DFT-PBEsol run on CdCu3SnSiO8 in R3m (remark: doubtful: the gap is so narrow that the bands may be inverted) finished: harmonic mean of the directional hole effective masses = 1.881 mₑ
HSE06@PBE run on WMo3Se8 in P-6m2 finished: calculated bandgap = 1.29 eV
DFT-PBE run on ZnCuRh4O8 in F-43m, -3.6% biaxial strain in the (111) plane finished: cell volume per atom = 11.1 Å³/atom
PBE+D3(BJ) run on H2TaBiS6 in R3 finished: calculated bandgap = 0.00 eV
DFT-PBE run on tin(IV) sulfide, ultrathin sheet finished: mean 2D Young's modulus = 65.91 N/m
DFT-PBE run on Li8S3O in Pm-3m, +2.25% biaxial strain in the (001) plane finished: harmonic mean of the directional hole effective masses = 0.792 mₑ, strain energy Es = 4.631 meV per atom, mean in-plane normal stress in the tension-positive convention = 2.353 GPa
DFT-PBE run on K2TiMoO6 in P4/mmm finished: E_f = -2.36 eV atom⁻¹
DFT-r2SCAN run on KBiSn2O6 in Fm-3m (remark: doubtful) finished: harmonic mean of the directional hole effective masses = 1.291 mₑ